r2SCAN predicts that In4Ga3As4Sb3 (R3m, rhombohedral) (at 6 GPa) has a ΔV/V of -8.429 %.